Task: estimate the HISS result for an N vacancy with added O near the Si3N4/Si(001) interface (0.3 Å into the amorphous Si3N4 from interface 1) (remark: one site in one model; shallow levels aren't counted; the defect moves or rebonds away from this site; includes a wider rearrangement of the stack; its depth differs with its charge).
Answer: most stable charge state over the full Si bandgap 1 e

Q: What does HISS give for a Si dangling bond (backed by three O) with added OH near the interface of SiO2 on Si(001) (model 2) (2.6 Å into the amorphous SiO2 from interface 1) (remark: one site in one model; shallow levels aren't counted; a lower structure may be missing; its depth differs with its charge)?
A: The most stable charge state over the full Si bandgap is 0.00 e.

Task: estimate the TASK result for interstitial O near the interface of Hf0.5Zr0.5O2/SiO2 on Si(001) (1.5 Å into the amorphous SiO2 from interface 2, the first interface of SiO2 with Hf0.5Zr0.5O2, bonded to 1 O + 1 Si at charge 0, bonded to 2 Si at charge -2) (remark: one site in one model; shallow levels aren't counted).
Answer: most stable charge state over the full Si bandgap -2 e

Q: What does HISS give for an N dangling bond (backed by two Si) with O in place of the N near the interface of Si2N2O on Si(001) (0.4 Å into the amorphous Si2N2O from interface 1) (remark: one site in one model; shallow levels aren't counted)?
A: The most stable charge state over the full Si bandgap is 0.00 e.